DFT results

Compound, Symmetry, Functional, Result, experiment
Ba2TiSnO6, Pmm2, PET-OMAD-S (machine-learned potential), volume 13 Å³ per atom, -
EuFe4Al8, I4/mmm, PBE+U, lattice constant a 8.793 Å; lattice constant c 5.055 Å, "a = 8.846, c = 5.084 Å (CeMn4Al8 type)"